{"formula": "orthorhombic Ca3Ni4As4", "sg": "Pmmm, no. 47", "xc": "r2SCAN", "minimum nickel–arsenic bond distance d_min [Å]": 2.25, "minimum calcium–arsenic bond distance d_min [Å]": 3.01, "minimum calcium–nickel bond distance d_min [Å]": 3.07}